HSE06 on r2SCAN+rVV10 geometries gives a free-standing (001)-oriented anatase TiO2 film (I41/amd, 6 cation layers thick) (in-plane lattice relaxed, with areas as cut, bare) (remark: not checked against measurements) an E_surf (mean of both faces) of 0.9 J/m² and an absolute vacuum-level difference between the two surfaces of 0.00 eV. transition-state theory on r2SCAN+rVV10 predicts that the reaction O-[C2H6ClSi]* + Ru(EtCp)2 → O-Ru(EtCp)* + [C2H6ClSi]EtCp (Ru(EtCp)2 = bis(ethylcyclopentadienyl)ruthenium) at a full inhibitor layer of dichlorodimethylsilane (bound by SiMe2Cl2 + H* → SiC2H6Cl* + HCl; 2.8 per nm²), less one molecule per cell, on a-SiO2 with an OH site density of 4.1 sites/nm² (1.45 nm² cell, gas at 10 Pa) (remark: not checked against measurements; from a constrained structure, not a true saddle; one patch of a glass that a learned potential made; the slab has a lower form; with estimated vibrations) has a log10 of the net rate per site in s⁻¹ at 150 °C, ignoring competing reactions of -34.2, a log10 of the net rate per site in s⁻¹ at 250 °C, ignoring competing reactions of -27.1 and a log10 of the net rate per site in s⁻¹ at 350 °C, ignoring competing reactions of -22.2. HSE06 on r2SCAN geometries predicts that a Ga atom (bonded to 4 O; 3.43 Å from the defect) at interstitial H (charge -1; as H on metal; nearest metals Ga at 1.7 Å, Ga at 2.0 Å, Zn at 2.9 Å, Ga at 2.9 Å and Ga at 3.4 Å) in amorphous InGaZnO4 of low density (5.53 g/cm³) (remark: such values missed their lab check; a learned potential made the glass; usually not the lowest form at this charge; includes a lasting rearrangement of the glass) has a ⁷¹Ga quadrupolar coupling constant C_Q of 16.0 MHz. RPBE predicts that an isolated Ru adatom on Ru(0001) with 0.25 ML of Ga substituted into the surface layer (remark: not checked against measurements; functionals disagree on its spin; the added element's arrangement is assumed) has an Ea for hopping along the fast-diffusion direction of 0.730 eV. r2SCAN predicts that the Co interstitial in baddeleyite-type hafnium oxide (in the lowest form on its migration path) (remark: a rival form or path lies close; the supercell may bias an open shell's anisotropy; not checked against measurements) has a lowest principal value of the force dipole tensor at defect charge q = 0 (positive when it dilates the crystal) of 2.3 eV, a middle principal value of the elastic dipole tensor Pij at q = 0 (positive = expands the crystal) of 5.6 eV and a largest principal value of the elastic dipole tensor in charge state 0 (positive for lattice expansion) of 14.3 eV. transition-state theory on r2SCAN+rVV10 predicts that the reaction [C6H5S]* + MoCl5 → Cl* + [C6H5S]MoCl4 at a full inhibitor layer of benzenethiol (bound by PhSH + NH2* → C6H5S* + NH3; 3.4 per nm²) on a-Si3N4 surface bearing 4.3 NH2 groups and 4.3 NH groups per nm² (1.16 nm² cell, gas at 10 Pa) (remark: not checked against measurements; from a constrained structure, not a true saddle; its edge-sharing tetrahedra may be unusually reactive; one patch of a glass that a learned potential made; the slab has a lower form; with estimated vibrations) has a log10 of the net rate per site in s⁻¹ at 250 °C, ignoring competing reactions of -10.4, a log10 of the net rate per site in s⁻¹ at 400 °C, ignoring competing reactions of -8.5 and a log10 of the net rate per site in s⁻¹ at 550 °C, ignoring competing reactions of -7.3. r2SCAN gives the B-N pair (B_Si–N_Si) in diamond cubic silicon (space group #227) (charge -1, C3v symmetry, local vibrational mode: the highest of 2, 2-fold degenerate) a mode kinetic energy fraction on the defect B of 0.79, a maximum kinetic energy distribution (KED) fraction among the 3 silicon atoms 2.01 Å from the defect's boron of 0.07, a fraction of the mode's kinetic energy on a Si atom 2.01 Å from the defect's B atom (2nd largest fraction among 3 such atoms) of 0.07 and a 3rd largest fractional contribution to the mode kinetic energy among the 3 Si neighbors 2.01 Å away from the B of the defect of 0.07. ωB97M-V/SMD//B3LYP-D4 with no outer waters gives [HfF3(OH)3]²⁻(aq) (octahedral, singlet) a q_IAO(Hf) of 1.73 e, an average F ligand charge (IAO) of -0.65 e, a mean IAO partial charge on the OH ligands of -0.59 e and a partial charge on the most positive H atom from intrinsic atomic orbital analysis of 0.379 e.